crystal	symmetry	case	method	remark	result
AgPO3	P2_1/c	(10-2)-oriented surface, O termination above O and AgO, from the bulk band edges	HSE06	-	electron affinity 4.00 eV
Mg2ZnN2	I4/mmm	C atom occupying a N lattice site	r2SCAN with HSE06 band edges	-	transition level above valence band (+3/+2) 0.31 eV; transition level below conduction band (+3/+2) 1.02 eV; transition level above valence band (0/-1) 1.12 eV; transition level below conduction band (0/-1) 0.21 eV
YCuSe2	P2/m	Se vacancy defect, 2n site at (0.26, 0.5, 0.17), growth conditions most favorable to the defect	r2SCAN with HSE06 band edges	-	formation energy with Fermi level at valence band top (charge +2) 1.79 eV; formation energy with Fermi level at valence band top (charge +1) 2.70 eV; formation energy with Fermi level at valence band top (charge 0) 3.38 eV; formation energy with Fermi level at valence band top (charge -1) 5.15 eV; formation energy with Fermi level at valence band top (charge -2) 7.18 eV
LaCo2As2	I4/mmm	(103)-oriented surface, Co termination above As	r2SCAN	-	outer atoms move out from slab middle (Co) -0.54 Å
CuTaS3	Pnma	(001)-oriented surface, 2 S termination above Ta, from the bulk band edges	r2SCAN	-	ionization energy 5.77 eV
Y11In6Ge4	I4/mmm	(110) surface, ending in half a plane of Ge over 2 In	r2SCAN	-	work function 4.01 eV
Rb2PdSe2	Immm	(011)-oriented surface, Rb termination above Se	r2SCAN+rVV10	-	tensile surface stress averaged over directions 0.4 N/m
La2FeAlO6	R-3	(11-20)-oriented surface, O termination above O and O	r2SCAN+U	-	outer atoms move out from slab middle (O) -0.25 Å
Cu3PSe3S	Cm	(010) surface, ending in half a plane of CuSe over CuPSeS	r2SCAN	-	work function 5.39 eV
cristobalite-type BPO4	I-4	Al atom occupying a B lattice site	r2SCAN with HSE06 band edges	-	transition level above valence band (0/-2) 8.16 eV; transition level below conduction band (0/-2) 1.36 eV
CaMgSi	Pnma	(101)-oriented surface, CaSi termination above Ca	r2SCAN	-	surface energy 0.91 J/m²
B-Ta2O5	C2/c	As interstitial	r2SCAN with HSE06 band edges	further charges may be stable	zero phonon line (hole capture at charge -1) 3.48 eV; relaxation energy (hole capture at charge -1) 0.80 eV; mean phonon energy (hole capture at charge -1) 61 meV; lower bound on the Huang Rhys factor (hole capture at charge -1) 13.0; classical barrier to nonradiative capture (hole capture at charge -1) 2.25 eV; emission peak if radiative (hole capture at charge -1) 2.68 eV
InGa2As3	Cc	Ga-on-In antisite, growth conditions most conducive to defect formation	r2SCAN+rVV10 with HSE06 band edges	-	formation energy with Fermi level at valence band top (charge 0) 0.03 eV
Y3Pd3InAl2	Amm2	(010)-oriented surface, Al termination above Pd and, on the other side, YPdIn termination above Al	r2SCAN	-	mean surface energy 1.41 J/m²; mean tensile surface stress averaged over directions 0.9 N/m
Co4Ir5	Immm	(010)-oriented surface, Co2Ir termination above 3 Ir	r2SCAN	-	outer atoms move out from slab middle (Co) -0.19 Å; outer atoms move out from slab middle (Ir) -0.06 Å
YNiAl2	Cmcm	(100) surface, ending in YNiAl2 over YNiAl2	r2SCAN	-	outer atoms move out from slab middle (Y) -0.04 Å; outer atoms move out from slab middle (Ni) -0.07 Å; outer atoms move out from slab middle (Al) 0.01 Å